First-principles data

With r²SCAN+U, we obtain for strontium ferrate(IV) in C222$_1$, orthorhombic an average volume of strontium atoms by Bader partitioning of 15.9 Å3, an average volume of iron atoms by Bader partitioning of 6.7 Å3 and an average volume of oxygen atoms by Bader partitioning of 12.6 Å3.
With r2SCAN, we obtain for Mg$_8$Rh$_2$Zn intermetallic in C2/m, monoclinic an average volume of magnesium atoms by Bader partitioning of 7.5 Å3, an average volume of rhodium atoms by Bader partitioning of 49.4 Å3 and an average volume of zinc atoms by Bader partitioning of 41.7 Å3.
With r2SCAN, we obtain for InCm$_2$SbO$_7$ in Imma, orthorhombic an average volume of indium atoms by Bader partitioning of 11.9 Å3, a ⟨V$_{Bader}$⟩(Cm) of 17.1 Å3, an average volume of antimony atoms by Bader partitioning of 9.1 Å3 and an average volume of oxygen atoms by Bader partitioning of 13.5 Å3.
Calculations on Ru$_2$FeGa intermetallic in Fm-3m, cubic with r2SCAN yield an average volume of ruthenium atoms by Bader partitioning of 15.9 Å3, an average volume of iron atoms by Bader partitioning of 10.0 Å3 and an average volume of gallium atoms by Bader partitioning of 10.9 Å3.
Calculations on Rb$_7$NaBe$_2$O$_6$ (rubidium sodium beryllium oxide) in P-1, triclinic with r2SCAN yield an average volume of rubidium atoms by Bader partitioning of 25.2 Å3, an average volume of sodium atoms by Bader partitioning of 9.3 Å3, an average volume of beryllium atoms by Bader partitioning of 1.7 Å3 and an average volume of oxygen atoms by Bader partitioning of 19.6 Å3.
Calculations on Y$_4$Rh$_3$In intermetallic in P4/mmm, tetragonal with r2SCAN yield an average volume of yttrium atoms by Bader partitioning of 15.4 Å3, an average volume of rhodium atoms by Bader partitioning of 27.6 Å3 and an average volume of indium atoms by Bader partitioning of 28.2 Å3.
Calculations on Tl$_5$GaCl$_6$ (thallium gallium chloride) in C2/m, monoclinic with r²SCAN+rVV10 yield an average volume of thallium atoms by Bader partitioning of 31.8 Å3, an average volume of gallium atoms by Bader partitioning of 24.2 Å3 and an average volume of chlorine atoms by Bader partitioning of 31.8 Å3.
With r²SCAN+rVV10, we obtain for ZnRh$_2$Te$_4$ (zinc rhodium telluride) in Fd-3m, cubic an average volume of zinc atoms by Bader partitioning of 18.2 Å3, an average volume of rhodium atoms by Bader partitioning of 17.4 Å3 and an average volume of tellurium atoms by Bader partitioning of 30.2 Å3.
Calculations on Ba$_2$Pd$_3$ZnSn$_4$ intermetallic in P-4m2, tetragonal with r2SCAN yield an average volume of barium atoms by Bader partitioning of 26.4 Å3, an average volume of palladium atoms by Bader partitioning of 24.3 Å3, an average volume of zinc atoms by Bader partitioning of 18.8 Å3 and an average volume of tin atoms by Bader partitioning of 25.5 Å3.
With r2SCAN, we obtain for Sc$_6$Ni$_2$Al intermetallic in Immm, orthorhombic an average volume of scandium atoms by Bader partitioning of 15.2 Å3, an average volume of nickel atoms by Bader partitioning of 25.5 Å3 and an average volume of aluminum atoms by Bader partitioning of 36.5 Å3.
Calculations on Y$_2$Rh$_5$Zn$_2$Ga intermetallic in P4/mbm, tetragonal with r2SCAN yield an average volume of yttrium atoms by Bader partitioning of 14.1 Å3, an average volume of rhodium atoms by Bader partitioning of 19.4 Å3, an average volume of zinc atoms by Bader partitioning of 11.7 Å3 and an average volume of gallium atoms by Bader partitioning of 13.6 Å3.
With r2SCAN, we obtain for Y5Ru2 in C2/c an average volume of yttrium atoms by Bader partitioning of 20.7 Å3 and an average volume of ruthenium atoms by Bader partitioning of 39.4 Å3.
Calculations on HgO$_7$S$_2$ in P2$_1$/c, monoclinic with r2SCAN yield an average volume of mercury atoms by Bader partitioning of 18.2 Å3, an average volume of sulfur atoms by Bader partitioning of 3.8 Å3 and an average volume of oxygen atoms by Bader partitioning of 16.0 Å3.
With r2SCAN, we obtain for CaRu$_2$Ga$_2$B (calcium ruthenium gallium boride) in P4/mmm, tetragonal an average volume of calcium atoms by Bader partitioning of 13.5 Å3, an average volume of ruthenium atoms by Bader partitioning of 18.4 Å3, an average volume of gallium atoms by Bader partitioning of 17.8 Å3 and an average volume of boron atoms by Bader partitioning of 9.5 Å3.
With r²SCAN+U+rVV10, we obtain for CsTiBr$_3$ (cesium titanium bromide) in C2/m, monoclinic an average volume of cesium atoms by Bader partitioning of 38.4 Å3, an average volume of titanium atoms by Bader partitioning of 12.4 Å3 and an average volume of bromine atoms by Bader partitioning of 36.8 Å3.
With r2SCAN, we obtain for Ce2Pa2O7 in Fd-3m an average volume of cerium atoms by Bader partitioning of 17.3 Å3, an average volume of protactinium atoms by Bader partitioning of 18.8 Å3 and an average volume of oxygen atoms by Bader partitioning of 13.6 Å3.
With r²SCAN+rVV10, we obtain for HgHfSe$_2$ (mercury hafnium selenide) in R-3m, rhombohedral an average volume of mercury atoms by Bader partitioning of 34.8 Å3, an average volume of hafnium atoms by Bader partitioning of 13.0 Å3 and an average volume of selenium atoms by Bader partitioning of 29.6 Å3.
Calculations on AsC$_2$GaNb$_4$ in P-6m2, hexagonal with r2SCAN yield an average volume of niobium atoms by Bader partitioning of 13.1 Å3, an average volume of gallium atoms by Bader partitioning of 20.1 Å3, an average volume of carbon atoms by Bader partitioning of 11.7 Å3 and an average volume of arsenic atoms by Bader partitioning of 19.6 Å3.
With r2SCAN, we obtain for VCo$_5$Pt$_6$ intermetallic in Immm, orthorhombic an average volume of vanadium atoms by Bader partitioning of 8.9 Å3, an average volume of cobalt atoms by Bader partitioning of 10.2 Å3 and an average volume of platinum atoms by Bader partitioning of 17.0 Å3.
With r2SCAN, we obtain for TiAl3-type Pd$_3$Tl in I4/mmm, tetragonal an average volume of palladium atoms by Bader partitioning of 16.2 Å3 and an average volume of thallium atoms by Bader partitioning of 17.4 Å3.
With r²SCAN+U, we obtain for CsBaTiF$_6$ (cesium barium titanium fluoride) in Imma, orthorhombic an average volume of cesium atoms by Bader partitioning of 37.7 Å3, an average volume of barium atoms by Bader partitioning of 24.5 Å3, an average volume of titanium atoms by Bader partitioning of 8.2 Å3 and an average volume of fluorine atoms by Bader partitioning of 16.8 Å3.
With r2SCAN, we obtain for SrAuO$_2$ (strontium gold oxide) in Pmma, orthorhombic an average volume of strontium atoms by Bader partitioning of 16.2 Å3, an average volume of gold atoms by Bader partitioning of 20.2 Å3 and an average volume of oxygen atoms by Bader partitioning of 12.8 Å3.
With r2SCAN, we obtain for Sc3RuAg2 in P4/mmm an average volume of scandium atoms by Bader partitioning of 11.4 Å3, an average volume of ruthenium atoms by Bader partitioning of 25.1 Å3 and an average volume of silver atoms by Bader partitioning of 26.4 Å3.
Calculations on C$_{15}$H$_{17}$NO$_2$S in P2$_1$, monoclinic with r²SCAN+rVV10 yield an average volume of carbon atoms by Bader partitioning of 10.6 Å3, an average volume of hydrogen atoms by Bader partitioning of 6.4 Å3, an average volume of oxygen atoms by Bader partitioning of 18.2 Å3, an average volume of nitrogen atoms by Bader partitioning of 14.2 Å3 and an average volume of sulfur atoms by Bader partitioning of 5.5 Å3.